Calculated properties

a mean-field microkinetic model on r²SCAN+rVV10//rev-vdW-DF2 (worse than guessing on published processes) predicts that Ir growth on Ir(111) by thermal ALD with sequential exposures to Ir(hexafluoroacetylacetonate)(CO)2 and H2 (doses: 10 Pa for 2 s then 100 Pa for 10 s, with 5 s purges, hfac: hexafluoroacetylacetonate) (remark: this model missed its lab check; the model has no sink for the precursor's carbon, so any that stays limits growth; self-limited growth) has a net Ir growth per cycle (200 °C) of 0.36 atoms/nm², a net Ir growth per cycle (300 °C) of 3.0 atoms/nm² and a net Ir growth per cycle (400 °C) of 3.3 atoms/nm².